Simulation summary

Formula, Space group, Case, Method, Computed energy gap [eV], observed
SrCu2O2, I41/amd, "+1.5% biaxial strain in the (001) plane, other dimensions held", PBEsol, 1.82, SrCu2O2 (I41/amd): band gap 3.2 eV (p-type)
Au2Ag8InSb, C2/m, -, HSE03, 0.00, -
Hf2SnVO8, Cmm2, -, revPBE0, 3.72, -
RhNiCuSi, F-43m, -, HSE06, 0.00, -
AgBiF4, I4_1/amd, "(001) biaxial strain, ε = +0.8%", CAM-B3LYP, 8.07, -
Sn3PtS6Se2, P3m1, +2.4% uniaxial strain along [11-20], HSE12, 0.98, -
W3Ru5, P-6m2, -, PBEsol, 0.00, -
Hf2ZrMoN4, Pmmm, -, HSE06, 0.00, -